DFT results

With r2SCAN+rVV10, we obtain for ScZr5Al2 [P4/mmm] (partner: MgO(001)) an adhesion energy per unit area on MgO(001) at the r²SCAN+rVV10 level of 2.00 J m-2.